| crystal | space group | case | method | remark | calculated band gap [eV] |
|---|---|---|---|---|---|
| Co6VTiSc4 | C2/m | - | PBEsol+DMFT | - | 0.00 |
| GaSbSeTe2 | C2/m | - | HSE06+D3(BJ) | doubtful: it relaxed to a cell whose proportions differ from the given one's by over 8% | 0.22 |
| AuAgBa2Sb2 | P-6m2 | - | DFT (PBEsol) | - | 0.00 |
| AlZn3La | I4mm | - | HSE06 hybrid DFT | - | 0.00 |
| ZnCdP4 | Pc | +4.5% shear strain between [010] and [001] | MS1 | - | 1.82 |
| PbNa2I4 | Cmmm | (001) biaxial strain, ε = +1.2% | TASK | - | 4.29 |
| LiBeAs | P4/nmm | +1.5% biaxial strain in the (100) plane | HSE06@PBE | - | 1.56 |
| Mo3Nb5 | P4/mmm | pressure: 3 GPa | HSE12s | - | 0.00 |
| Ga3AlP4 | Amm2 | - | rVV10 | - | 1.54 |
| ZnMoTa2 | P4/mmm | - | DFT-LDA | - | 0.00 |
| RhZrHf2 | P4/mmm | - | HSEsol+SOC | - | 0.00 |
| Cs2AuCl | Fm-3m | - | DFT (PBEsol) | - | 3.14 |